compound; symmetry; method; remark; result; experiment
Hg3O2Cl2; P21/c; r2SCAN+rVV10; -; "density 8.61 g/cc; ΔE vs. competing phases -2 meV per atom; crystal binding energy relative to isolated atoms 2.14 eV atom⁻¹"; density = 8.53 g/cm³ (black monoclinic)
LiIrSi4; I4/mcm; PBEsol; -; "ρ_el-ph (T = 300 K, lowest-resistivity direction) 12.19 micro-ohm cm; maximum-to-minimum directional resistivity ratio 3.62; ρ_ph(77 K) from Ziman's resistivity formula 1.58 micro-ohm cm; relative temperature coefficient of the electron-phonon resistivity, d(ln ρ)/dT, at 300 K 0.44 % per K; τ_Drude(300 K) 36.7 fs; plasma frequency (PBEsol) 2.38 eV"; -
SrLa2Ta2N6; I4/mmm; r2SCAN; -; computed energy band gap 0.35 eV; -
GaZrS₃; #164; r2SCAN+rVV10; -; "thermal-conductivity-weighted median phonon mean free path at 300 K from r2SCAN BTE calculations 77.7 nm; isotopically pure average lattice thermal conductivity at 300 K (r2SCAN, BTE) 13.99 W/(m K); relative weight of four-phonon processes in the scattering of heat-conducting phonons at 300 K (r2SCAN Boltzmann transport) 9 %; maximum over directions of the lattice thermal conductivity (LTC) at 300 K using r²SCAN with a dispersion correction 19.1 W/(m K)"; -
Zr₄Nb₅Al₃; #38; PBEsol; -; "density 6.69 g/cc; N(E_F) 0.97 per eV per atom"; -
CaPdSb; #62; r2SCAN; -; "α_sol (flat surface) 55 %; visible light transmittance of a film 200 nm thick 0.0 %"; -
SrThN₂; #166; HSE06; -; computed lowest direct bandgap 1.87 eV; -
Tl₂SnF₆; #164; r2SCAN; without LO-TO splitting; highest optical phonon frequency at Γ 555 cm^-1; -